Simulation summary

HfZrN₂ (space group P6̄m2) | GGA-PBEsol | lowest Γ-point phonon frequency excluding acoustic modes (imaginary reported as negative) 158.5 cm^-1
NiCuAl3 (space group P3m1) | EAM (force field) | lowest Γ-point phonon frequency excluding acoustic modes (imaginary reported as negative) 108.5 cm^-1
RuNiSi4 (space group P4/mmm) | MACE-MPA-0 (machine-learned potential) (remark: doubtful: it relaxed to a cell whose proportions differ from the given one's by over 8%) | lowest Γ-point phonon frequency excluding acoustic modes (imaginary reported as negative) 93.10 cm^-1
Ti2SiGe (space group P21/m) | PET-MAD-S 1.6 (machine-learned potential) | lowest Γ-point phonon frequency excluding acoustic modes (imaginary reported as negative) 85.93 cm^-1
WMoSi₄ (space group C2/m) | SevenNet-0 (machine-learned potential) | lowest Γ-point phonon frequency excluding acoustic modes (imaginary reported as negative) 78.20 cm^-1
HfZrAu₄ (space group C2/m) | PET-OMAD-S (machine-learned potential) | lowest Γ-point phonon frequency excluding acoustic modes (imaginary reported as negative) 75.68 cm^-1
Sc₄InGa (space group P6̄m2) | MACE-MPA-0 (machine-learned potential) | lowest Γ-point phonon frequency excluding acoustic modes (imaginary reported as negative) 79.98 cm^-1
zinc silicon nitride (space group P3m1) | PET-OMat-S (machine-learned potential) | lowest Γ-point phonon frequency excluding acoustic modes (imaginary reported as negative) 169.8 cm^-1
Bi₂InSbTe₆ (space group Pm) | MACE-MPA-0+D3(BJ) (machine-learned potential) | lowest Γ-point phonon frequency excluding acoustic modes (imaginary reported as negative) 34.21 cm^-1
CaZrBi₂ (space group R3̄m) | GGA-PBE | lowest Γ-point phonon frequency excluding acoustic modes (imaginary reported as negative) 82.97 cm^-1
Sr₂F₃Cl (space group R3m) | GGA-PBE | lowest Γ-point phonon frequency excluding acoustic modes (imaginary reported as negative) 65.38 cm^-1
InGa₃Se₄ (space group P2₁/m) | PBE+D3(BJ) | lowest Γ-point phonon frequency excluding acoustic modes (imaginary reported as negative) 17.71 cm^-1
IrCS4 (space group P21/c) | GGA-PBEsol | lowest Γ-point phonon frequency excluding acoustic modes (imaginary reported as negative) 73.89 cm^-1
TiMoN2 (space group P-6m2) | GGA-PBEsol | lowest Γ-point phonon frequency excluding acoustic modes (imaginary reported as negative) 246.1 cm^-1
MgCdZn₂O₄ (space group Cm) | MACE-MPA-0 (machine-learned potential) | lowest Γ-point phonon frequency excluding acoustic modes (imaginary reported as negative) 66.11 cm^-1
CdZn₄S₅ (space group R3m) | GGA-PBEsol | lowest Γ-point phonon frequency excluding acoustic modes (imaginary reported as negative) 35.57 cm^-1
TaNbN₂ (space group P6̄m2) | GGA-PBE | lowest Γ-point phonon frequency excluding acoustic modes (imaginary reported as negative) 144.1 cm^-1
Mg2HgZnTe4 (space group R3m) | GGA-PBE | lowest Γ-point phonon frequency excluding acoustic modes (imaginary reported as negative) 20.97 cm^-1
In2Ga2AlAs5 (space group Imm2) | PET-OMAD-S (machine-learned potential) | lowest Γ-point phonon frequency excluding acoustic modes (imaginary reported as negative) 42.87 cm^-1
Hg₄ZnSe₅ (space group R3m) | PET-OMat-S (machine-learned potential) | lowest Γ-point phonon frequency excluding acoustic modes (imaginary reported as negative) 19.31 cm^-1
InBNSb (space group P3m1) | GGA-PBEsol | lowest Γ-point phonon frequency excluding acoustic modes (imaginary reported as negative) 62.31 cm^-1
Ge2BiSbTe5 (space group Cm) | GGA-PBEsol | lowest Γ-point phonon frequency excluding acoustic modes (imaginary reported as negative) -44.47 cm^-1
ThCd₃ (space group P6₃/mmc) | PET-MAD-S 1.6 (machine-learned potential) | lowest Γ-point phonon frequency excluding acoustic modes (imaginary reported as negative) 19.40 cm^-1
ScMnNi₂P₂ (space group Pmc2₁) | PET-OMat-S (machine-learned potential) | lowest Γ-point phonon frequency excluding acoustic modes (imaginary reported as negative) 122.3 cm^-1
In₂GaSb₃ (space group Imm2) | PET-MAD-S 1.6 (machine-learned potential) | lowest Γ-point phonon frequency excluding acoustic modes (imaginary reported as negative) 47.84 cm^-1
TiNb₂CN₂ (space group P3̄m1) | MACE-MPA-0 (machine-learned potential) | lowest Γ-point phonon frequency excluding acoustic modes (imaginary reported as negative) 71.39 cm^-1
AgCu2Sn (space group Cmcm) | MACE-MPA-0 (machine-learned potential) | lowest Γ-point phonon frequency excluding acoustic modes (imaginary reported as negative) 48.36 cm^-1
InGaSe2 (space group P-3m1) | MACE-MPA-0+D3(BJ) (machine-learned potential) | lowest Γ-point phonon frequency excluding acoustic modes (imaginary reported as negative) 20.51 cm^-1
Cd₄HgTe₅ (space group Imm2) | MACE-MPA-0+D3(BJ) (machine-learned potential) | lowest Γ-point phonon frequency excluding acoustic modes (imaginary reported as negative) 21.18 cm^-1
Ti₂N₂O (space group Cmc2₁) | GGA-PBEsol | lowest Γ-point phonon frequency excluding acoustic modes (imaginary reported as negative) 106.9 cm^-1 | ⟨ε∞⟩ 6.024 | zero-frequency electronic refractive index (directional average) 2.454
VSiC2 (space group R3m) | GGA-PBEsol | lowest Γ-point phonon frequency excluding acoustic modes (imaginary reported as negative) 167.2 cm^-1
Ga2TeSe (space group P3m1) | PBE+D3(BJ) | lowest Γ-point phonon frequency excluding acoustic modes (imaginary reported as negative) 20.22 cm^-1